First-principles data

formula	case	method	remark	result
rock-salt MgO with 1 Sc on Mg sites and 1 N on O sites in a 16-formula-unit supercell	space group I4mm, lowest-energy configuration sampled, fully relaxed at zero pressure	r²SCAN+rVV10	not checked against measurements	effective number of nearest neighbors around Sc 5.8; maximum displacement d_max of Sc from its ideal site 0.09 Å; maximum displacement d_max of O from its ideal site 0.03 Å; maximum displacement d_max of N from its ideal site 0.01 Å
Sc/Mo co-substituted Pca2₁ HfO₂ (Sc on 6.25% of cation sites, Mo on 3.12% of cation sites)	zero pressure, one Hf₂₉Sc₂MoO₆₄ SQS	r²SCAN+rVV10	-	effective coordination number around Sc 6.5; average bond length of Sc 2.147 Å; effective coordination number around Hf 6.7; average bond length of Hf 2.129 Å; effective coordination number around Mo 6.0; average bond length of Mo 1.957 Å
Hf₀.₅Zr₀.₅O₂ (polar orthorhombic Pca2₁) doped with Sc on 12.5% of the cation sublattice and charge-balanced by vacancies on 3.12% of O sites	film constrained in plane to the (001) net of the polar phase, biaxially strained by +2%, own lowest-energy orientation, alloy modeled by one Hf₁₄Zr₁₄Sc₄O₆₂ SQS	r²SCAN+rVV10	-	effective coordination number around Sc 6.0; average bond length of Sc 2.139 Å; effective coordination number around Hf 6.6; average bond length of Hf 2.134 Å; effective coordination number around Zr 6.4; average bond length of Zr 2.143 Å